Computed values

At the MACE-MPA-0 (machine-learned potential) level, Rb2NiTe2 (Immm) shows an E_form of -0.67 eV atom⁻¹.
At the PET-OMat-S (machine-learned potential) level, NiRuTiSi2 (I-4m2) shows an E_form of -0.57 eV atom⁻¹.